Q: What does r²SCAN+rVV10 give for HfCl4 adsorbed on a full inhibitor layer of phenol (bound by phenol → C6H5O* + H*; 1.7 per nm²) on amorphous Si3N4 with 4.3 NH2 and 4.3 NH per 100 Å² of surface (1.16 nm² supercell) (remark: not checked against measurements; one patch of a glass that a learned potential made; the slab has a lower form)?
A: The energy of molecular adsorption, with negative values meaning bound is -1.96 eV.

Task: estimate the r²SCAN+rVV10 result for tetrakis(dimethylamido)hafnium adsorbed on a full inhibitor layer of pinacolborane (bound by HBpin → BC6H12O2* + ½ H2; 2.7 per nm²), less one molecule per cell, on clean (110) facet of W (1.48 nm² supercell) (remark: not checked against measurements).
Answer: energy of molecular adsorption, with negative values meaning bound -1.17 eV

Task: estimate the ωB97M-V//r²SCAN+rVV10 result for MoO2Cl2 adsorbed on F-terminated amorphous HfO2 (6.7 F nm⁻²) (1.19 nm² supercell) (remark: not checked against measurements; includes a rearrangement of the surface; one patch of a glass that a learned potential made; the slab has a lower form).
Answer: energy of molecular adsorption, with negative values meaning bound -1.37 eV

Task: estimate the r²SCAN+rVV10 result for MoO2Cl2 adsorbed on a full inhibitor layer of (dimethylamino)trimethylsilane (bound by SiMe3(NMe2) → SiC5H14N* + ½ H2; 1.9 per nm²), less one molecule per cell, on clean (110) facet of Cu (1.08 nm² supercell) (remark: not checked against measurements).
Answer: energy of molecular adsorption, with negative values meaning bound -2.77 eV

Q: What does r²SCAN+rVV10 give for H2 adsorbed on methylated amorphous SiO2 (a model of SiOCH), with 2.8 Si-CH3 and 1.4 OH per nm², carrying the product of O-H* + Mo(PhEt)2 → O-Mo(PhEt)(PhEt·H)* (1.45 nm² supercell) (remark: not checked against measurements; one patch of a glass that a learned potential made; the precursor's own reaction is doubtful; the slab may have a lower form)?
A: The energy of molecular adsorption, with negative values meaning bound is -0.08 eV.

Task: estimate the r²SCAN+rVV10 result for tris(acetylacetonato)ruthenium adsorbed on a full inhibitor layer of aniline (bound by aniline → C6H6N* + ½ H2; 1.9 per nm²) on clean (0001) facet of Ru (1.57 nm² supercell) (remark: not checked against measurements; it binds more strongly between the inhibitors).
Answer: energy of molecular adsorption, with negative values meaning bound -1.06 eV

Q: What does rev-vdW-DF2//r²SCAN+rVV10 give for trimethylindium adsorbed on a full inhibitor layer of butanethiol (bound by BuSH → C4H9S* + ½ H2; 5.6 per nm²) on clean TiN(100) (1.78 nm² supercell) (remark: not checked against measurements; its electronic state is in doubt; the reference layer relaxed to a lower form)?
A: The energy of molecular adsorption, with negative values meaning bound is -0.33 eV.

Task: estimate the ωB97M-V//r²SCAN+rVV10 result for bis(acetylacetonato)dioxomolybdenum adsorbed on amorphous Al2O3 surface with an OH density of 7.2 nm⁻² (2.22 nm² supercell) (remark: not checked against measurements; includes a surface proton's move; one patch of a glass that a learned potential made; the slab has a lower form).
Answer: energy of molecular adsorption, with negative values meaning bound -2.09 eV

Q: What does rev-vdW-DF2//r²SCAN+rVV10 give for (tert-butylimido)tris(dimethylamido)tantalum adsorbed on a full inhibitor layer of butanethiol (bound by BuSH → C4H9S* + ½ H2; 5.9 per nm²) on bare Mo(110) (1.54 nm² cell) (remark: not checked against measurements)?
A: The energy of molecular adsorption, with negative values meaning bound is -0.55 eV.

Q: What does rev-vdW-DF2//r²SCAN+rVV10 give for tricarbonyl(trimethylenemethane)ruthenium adsorbed on a full inhibitor layer of butanal (bound by butanal → C4H7O* + ½ H2; 6.1 per nm²), less one molecule per cell, on clean (0001) facet of Co (1.47 nm² supercell) (remark: not checked against measurements; the reference layer relaxed to a lower form)?
A: The energy of molecular adsorption, with negative values meaning bound is -0.32 eV.

Q: What does rev-vdW-DF2//r²SCAN+rVV10 give for tricarbonyl(trimethylenemethane)ruthenium adsorbed on clean (111) facet of Rh (0.99 nm² supercell) (remark: this method missed its lab check on desorption; its electronic state is in doubt; r2SCAN+rVV10's magnetism here may be an artefact)?
A: The energy of molecular adsorption, with negative values meaning bound is -2.85 eV.